NbMoSn₄ (I4/mcm, No. 140), Pb_Sn center, site fraction 1/16 by DFT-r2SCAN -> lattice constant a 6.845 Å, lattice constant c 11.25 Å, mean distance from the doped site to its 13 nearest neighbours 3.282 Å, change in volume per atom 0.592 %
Sc₂RhGeSi (C2/m, No. 12) by DFT-r2SCAN -> lattice constant a 10.12 Å, lattice constant b 4.047 Å, lattice constant c 9.619 Å
CrRu5Si4 (P4/mmm) by DFT-r2SCAN (remark: not the ground state) -> lattice constant a 2.914 Å, lattice constant c 14.80 Å, density 8.848 g/cm³, mean distance to the nearest neighbour 2.506 Å, shortest distance between two atoms 2.467 Å
Bi2Te3-type In2Te3 (R-3m), Au substituting for In, 25% Au by r²SCAN+D3(BJ) -> lattice constant a 4.234 Å, lattice constant c 28.19 Å, mean distance from the doped site to its 6 nearest neighbours 2.852 Å, change in volume per atom -5.405 %